r²SCAN shifted to the HSE06 gap predicts that K2Mo2O3(O2)4·4H2O (P-1) has a n(0) of 1.73, a high-frequency dielectric constant ε_∞ of 3.01, a refractive index n (λ = 589 nm) of 1.77, a static electronic birefringence of 0.052, a birefringence at 589 nm of 0.057 and a constringence of 26.
r2SCAN predicts that RhPdCuSn (F-43m) has a volume-normalised absorption cross-section of a small spherical particle in water over 400–700 nm of 24 μm²/μm³ and a volume-normalised absorption cross-section of a small spherical particle in water over 700–1350 nm of 7.4 μm²/μm³.
r2SCAN predicts that the zinc gallium aluminum arsenide ZnGa2AlAs4 (I-42m) has a wavelength of the reflectance dip of 720 nm and a reflectivity at the dip wavelength of 11 %.
r²SCAN+rVV10 gives the rubidium samarium erbium sulfide Rb3SmEr2S6 (C2/m) a ΔE(VB1–VB2) of 0.00 eV.
r2SCAN predicts that the rubidium lithium uranium sulfide RbLiU2S5 (I4/mcm) has a mean Bader charge on rubidium atoms of 0.82 e, a mean Bader charge on lithium atoms of 0.88 e, a mean Bader charge on uranium atoms of 2.11 e and a mean Bader charge on sulfur atoms of -1.19 e.
r²SCAN+rVV10 predicts that InHf4S8 (R-3m) has a modulus of rigidity of 23.1 GPa, a Young's modulus of 53.6 GPa, a transverse contraction ratio of 0.16, a crystallographic density D_x of 5.46 g/cm3, a bulk modulus B of 17.4 GPa and a universal anisotropy index (5G_V/G_R + K_V/K_R − 6) of 5.2.
r²SCAN+rVV10 predicts that AmRbGeS4 (P21) has an unsigned quadrupole coupling constant (QCC) of Ge of 12.2 MHz and a highest ν_NQR(Ge) of 1.97 MHz.
r²SCAN+U gives the potassium plutonium oxide K5PuO6 (C2/m) a mean Bader charge on potassium atoms of 0.83 e, a mean Bader charge on plutonium atoms of 2.69 e and a mean Bader charge on oxygen atoms of -1.14 e.
r2SCAN gives the sodium nickel chromium sulfide Na3NiCr2S6 (C2/m) a m_e* (7° from [100]) of 5.9 mₑ, an electron effective mass along the b axis of 12 mₑ and an electron effective mass m_e* at 7° from the (001) normal of 12 mₑ.
r²SCAN+U predicts that the strontium tungsten oxide SrW4O12 (Im-3m) has a partial DOS of Sr 4d states at E_F per eV and Sr atom of 0.012, a partial DOS of W 5d states at E_F per eV and W atom of 0.56 and a partial DOS of O 2p states at E_F per eV and O atom of 0.041.
r2SCAN predicts that the barium ruthenium oxide Ba2RuO5 (I4mm) has a bulk modulus divided by modulus of rigidity of 2.46, a longitudinal elastic wave velocity (v_l) of 3.94 km s⁻¹, a transverse elastic wave velocity v_t of 2.02 km s⁻¹, an average sound velocity of 2.27 km s⁻¹, a characteristic Debye temperature Θ of 260 K and a minimal lattice thermal conductivity (k_min) of 0.66 W/(m K).
r2SCAN gives Sc6As3TeSe2 (C2/m) an Im ε_inter at ħω = 3 eV of 8.4 and an Im ε_inter at ħω = 5 eV of 9.7.
r2SCAN predicts that Fe3IrPd12 intermetallic (P4/mmm) has an atomic volume of 15 Å3/atom.
r²SCAN+rVV10 gives the yttrium indium telluride YInTe2 (C2/m) a band gap pressure coefficient of -182 meV/GPa, a calculated derivative of the band gap with respect to ln V of 4.96 eV, a calculated direct band gap deformation potential ∂E_g,dir/∂ln V of 4.96 eV and a bulk modulus B of 27.2 GPa.
r²SCAN+U+rVV10 gives the copper nickel fluoride CuNiF2 (R-3m) a plasma frequency of 3.80 eV, a v_F,rms of 9.42 ×10⁵ m/s, a ρ·λ of 31.9 ×10⁻¹⁶ Ω m², a lowest plasma frequency ω_p of 0.16 eV, a largest principal plasma frequency of 4.66 eV and a ρλ product along the best axis of 21.3 ×10⁻¹⁶ Ω m².
r2SCAN predicts that the barium palladium silicide BaPd2Si2 (Cmcm) has a plasma frequency of 3.46 eV, a v_F,rms of 6.39 ×10⁵ m/s, a ρ·λ of 27.2 ×10⁻¹⁶ Ω m², a lowest plasma frequency ω_p of 3.07 eV, a largest principal plasma frequency of 3.76 eV and a ρλ product along the best axis of 24.9 ×10⁻¹⁶ Ω m².
r²SCAN + SOC gives Na4Mg(SCN)6 (P-31c) a spin-orbit-induced spin splitting in the valence band of 0.00 meV, a valence-band spin-splitting coefficient α of 0.00 eV Å, a CB spin splitting of 0.00 meV and a spin-splitting parameter α of the conduction band of 0.00 eV Å.
r2SCAN predicts that Y4ScRu5 (P4/mmm) has an Im ε_inter at ħω = 3 eV of 9.4 and an Im ε_inter at ħω = 5 eV of 11.
r²SCAN+rVV10 predicts that C15H17F2NO2 (P21) has a mean Bader charge on carbon atoms of 0.24 e, a mean Bader charge on hydrogen atoms of 0.07 e, a mean Bader charge on oxygen atoms of -1.15 e, a mean Bader charge on nitrogen atoms of -1.10 e and a mean Bader charge on fluorine atoms of -0.69 e.
r2SCAN predicts that the titanium molybdenum germanide TiMo2Ge6 (C222) (remark: metallic, and in good metals electrons carry most of the heat) has a bulk modulus divided by modulus of rigidity of 1.37, a longitudinal elastic wave velocity (v_l) of 6.17 km s⁻¹, a transverse elastic wave velocity v_t of 3.75 km s⁻¹, an average sound velocity of 4.15 km s⁻¹, a characteristic Debye temperature Θ of 497 K and a minimal lattice thermal conductivity (k_min) of 1.2 W/(m K).
r2SCAN predicts that Y4CuBi intermetallic (P21/m) has an atomic volume of 28 Å3/atom.
r²SCAN+U predicts that the rubidium barium chromium oxide RbBaCrO4 (Pnma) has a net spin moment of 0.1 μB per atom.
r²SCAN shifted to the HSE06 gap predicts that the zinc aluminum selenide Zn3Al2Se6 (R3) has a n(0) of 2.39, a high-frequency dielectric constant ε_∞ of 5.73, a refractive index n (λ = 589 nm) of 2.52, a static electronic birefringence of 0.026, a birefringence at 589 nm of 0.031 and a constringence of 14.
r2SCAN gives Ca8Pt2Sn intermetallic (C2/m) a per-atom electron population of the occupied Pt(5d) states of 9.5, a Pt 5d-band center vs. E_F (occupied states) of -3.13 eV, a per-atom electron population of the occupied Sn(5s) states of 1.8, a Sn 5s-band center vs. E_F (occupied states) of -7.06 eV, a per-atom electron population of the occupied Sn(5p) states of 4.4 and a Sn 5p-band center vs. E_F (occupied states) of -1.68 eV.
r²SCAN+rVV10 gives the rubidium sodium iridium chloride RbNaIrCl6 (P312) a mean Bader basin volume V_Bader of Rb of 28.5 Å³, a mean Bader basin volume V_Bader of Na of 9.1 Å³, a mean Bader basin volume V_Bader of Ir of 14.0 Å³ and a mean Bader basin volume V_Bader of Cl of 32.7 Å³.
r²SCAN+rVV10 gives RbV2PS10 (Pc) a mean Bader charge on rubidium atoms of 0.85 e, a mean Bader charge on vanadium atoms of 1.52 e, a mean Bader charge on phosphorus atoms of 1.75 e and a mean Bader charge on sulfur atoms of -0.56 e.
r2SCAN predicts that YMn2P2 (I4/mmm) has a maximum ρλ over the transport axes of 24.8 ×10⁻¹⁶ Ω m².
r2SCAN predicts that the calcium nickel carbide CaNiC2 (Amm2) has a bulk modulus divided by modulus of rigidity of 1.51, a longitudinal elastic wave velocity (v_l) of 7.44 km s⁻¹, a transverse elastic wave velocity v_t of 4.42 km s⁻¹, an average sound velocity of 4.89 km s⁻¹, a characteristic Debye temperature Θ of 628 K and a minimal lattice thermal conductivity (k_min) of 1.7 W/(m K).
r²SCAN+U+rVV10 predicts that the cesium cadmium manganese bromide Cs3Cd2MnBr9 (P-3m1) has an electron density-of-states effective mass of 0.23 mₑ, an effective density of states in the conduction band at 300 K of 2.8e+18 per cm³, an energy separation to the next conduction band of the same spin of 1.71 eV, an effective mass (holes) of 0.69 mₑ, a m*_DOS,h of 1.4 mₑ and a valence band effective density of states N_v at 300 K of 4.3e+19 per cm³.
r2SCAN gives Sc5Zr3 intermetallic (Cmmm) an unscreened Drude ħω_p of 2.48 eV, a minimum unscreened plasma energy over polarizations of 2.13 eV, a position of the lowest plasmon resonance of 6.75 eV, a plasmonic FOM (−Re ε/Im ε) at 633 nm of 0.25, a solar absorptance α_s (opaque) of 39 % and a luminous transmittance of a 10 nm thick film of 28 %.
r²SCAN+U gives the potassium copper nickel fluoride KCuNiF6 (Ima2) a hull distance of 5 meV atom⁻¹ and a crystallographic density D_x of 3.54 g/cm3.
r2SCAN gives Rb3AsF6 (R3) a ΔE(VB1–VB2) of 1.76 eV.